PdNb2S6 (space group #12), tungsten-on-niobium substitution, on 1 of 6 sublattice sites / r2SCAN+D3(BJ) / substitution energy 1.8 eV
YZnGa3 (space group I4mm), (100) surface, 12.5 Å film / GGA-PBEsol / surface energy per unit area 0.9 J m⁻²
(100) Ag7In3 surface (space group #12), film thickness 14.6 Å / r2SCAN+D3(BJ)-ATM (remark: doubtful) / DOS within ~0.2 eV of EF 0.337 states/eV per atom
Ti6TaIn5 (space group #65), tin-on-indium substitution (site 1 of 3), doped with 6.67% tin / BEEF-vdW / DOS within ~0.4 eV of EF 0.975 states/eV per atom
InGa6P5As2 (space group #160), neutral phosphorus vacancy defect (site 5 of 5), 42 atoms per supercell / GGA-PBEsol / computed electronic gap between occupied and empty levels 0.000 eV
Fe2PtAl3 (space group P4/mmm) / PET-OMat-S (machine-learned potential) / cell volume per atom 13 Å³ per atom
HfTa2C2 (space group Immm), (010) surface, 8.6 Å film / HSE (remark: doubtful: it includes the strain energy of another functional's geometry) / surface energy per unit area 2.4 J m⁻²
Zr2MoCu (space group Fm-3m), neutral Zr vacancy, 32-atom cell, from the pure elements / GGA-PBEsol (remark: doubtful) / energy of formation 3.5 eV
NiIn6 (space group #123), aluminum-on-indium substitution (site 3 of 3), on 1 of 24 sublattice sites / HISS / DOS within ~0.4 eV of EF 0.380 states/eV per atom
Ge2C (space group #141) / GGA-PBEsol / DOS within ~0.2 eV of EF 0.188 states/eV per atom
Al4PAs2Sb (space group #121), gallium-on-aluminum substitution, on 1 of 16 sublattice sites / DSH / computed largest spacing between adjacent energy levels near the Fermi level 1.935 eV / computed electronic gap between occupied and empty levels 1.935 eV
(100) CaIn2Ir4Ge4 surface (space group #121), film thickness 10.3 Å / r2SCAN+D3(BJ) / work function φ 4.6 eV
Ga3As2Sb (space group #115), neutral arsenic antisite on the antimony site, 24-atom cell, chemical potentials of the pure elements / r²SCAN / energy of formation -0.5 eV
Mg2AsPO7 (space group #8) / GGA-PBEsol / computed largest spacing between adjacent energy levels near the Fermi level 4.088 eV / computed electronic gap between occupied and empty levels 4.088 eV
Hg4PoTe3 (space group Pm-3m) / r²SCAN / DOS within ~0.4 eV of EF 0.521 states/eV per atom / mixing enthalpy with respect to Fm-3m HgPo and Fm-3m HgTe 4.153 meV per atom
Rh5Sn (space group Cmmm) / GGA-PBEsol / DOS within ~0.4 eV of EF 1.173 states/eV per atom
scheelite-type ScVO4, nickel-on-vanadium substitution, on 1 of 4 sublattice sites / r²SCAN / substitution energy 9.1 eV
ordered W0.5Mo2.5Al (space group #115), neutral molybdenum antisite on the aluminum site, 32 atoms per supercell / r²SCAN / DOS within ~0.4 eV of EF 0.498 states/eV per atom
Cs2KNiF6 (space group #225) / r²SCAN (remark: doubtful: the run may have ended in a false, metastable or unconverged electronic or spin state) / cell volume per atom 18 Å³ per atom
LiGaO2 (space group #122) / WC / computed bandgap 3.4 eV [lab value: LiGaO2 (orthorhombic, Pna21): band gap = 5.6 eV]
MnNiSe2S2 (space group Cm) / rev-vdW-DF2 / average distance from S to its 3 nearest neighbors 2.300 angstrom / average distance from Se to its 3 nearest neighbors 2.420 angstrom
In5NP4 (space group #8), neutral phosphorus vacancy defect (site 3 of 4), 30 atoms per supercell / DFT-LDA (remark: doubtful) / cell spin magnetic moment 0.057 μB / highest spin moment of any atom 0.008 μB
(11-20) SrPtPdO6 surface (space group #149), film thickness 7.8 Å / SevenNet-0 (machine-learned potential) / surface energy per unit area 1.0 J m⁻²
(100) YCoSn surface (space group #62), film thickness 7.2 Å / HSE (remark: doubtful) / electron affinity χ 4.1 eV
Mn4FeGe3 (space group #162), neutral germanium vacancy defect, 32 atoms per supercell / GGA-PBEsol / DOS within ~0.4 eV of EF 0.761 states/eV per atom / spin polarization around the Fermi energy -18.87 % / cell spin magnetic moment 50 μB / highest spin moment of any atom 3.284 μB
Sc3InAl2N6 (space group #164), neutral indium antisite on the aluminum site, 48 atoms per supercell / r²SCAN / average outward movement of the atoms coordinating the defect site 0.109 angstrom / maximum host-atom displacement 0.110 angstrom
Na2AgAsS4 (space group I-4), (100) surface, 3.5 Å film / r²SCAN / ionisation energy 6.2 eV
VWAs8 (space group #5) / r²SCAN / crystal density 7.076 g/cm³ / average distance from each atom to its closest neighbor 2.447 angstrom / unit-cell edge length a 5.703 angstrom / b lattice parameter 11.75 angstrom / lattice parameter c 6.231 angstrom / lattice parameter β (conventional cell) 110.4 deg
Ta2VO6 (space group #12), fluorine-on-oxygen substitution (next to 1 Ta), on 1 of 24 sublattice sites / HISS / computed largest spacing between adjacent energy levels near the Fermi level 2.086 eV / computed electronic gap between occupied and empty levels 2.086 eV / cell spin magnetic moment 13 μB / highest spin moment of any atom 2.472 μB
NaInSe2 (space group R-3m), (11-20) surface, 9.9 Å film / LAK / computed direct band gap 1.680 eV
Zr2AuAg (space group #123) / r²SCAN / cell volume per atom 20 Å³ per atom
Sr2PtNiO6 (space group #148), barium-on-strontium substitution, on 1 of 6 sublattice sites / GGA-PBEsol / substitution energy 0.4 eV